Computed values

PET-OMAD-S (machine-learned potential) gives Sn3Bi2Se6 (P-31m, #162) a C44 of 26.56 GPa, a maximum zone-centre vibrational frequency of the computational cell of 156.6 cm^-1, a Poisson's ratio (Voigt–Reuss–Hill average) of 0.297, a longitudinal wave speed cL in a polycrystal of 3.149 km s⁻¹, a polycrystalline shear wave velocity of 1.691 km s⁻¹ and a Debye temperature ΘD from the average sound velocity of 184.1 K.
r2SCAN gives YScGa2N4 (C2/m) (on the lattice of YScIn2N4) a softest optical mode frequency at q = 0 (negative if unstable) of -94.65 cm^-1, an average high-frequency dielectric constant of 8.884 and a directionally averaged long-wavelength refractive index of 2.981.
HSE06 gives Sn4AsIBr4 (Cm, #8) a computed band gap Eg of 0.96 eV.
r2SCAN predicts that Cs2GeCl5I (I4mm, #107) (+1.5% biaxial strain parallel to (110), zero out-of-plane strain) has a computed lowest direct bandgap of 1.545 eV.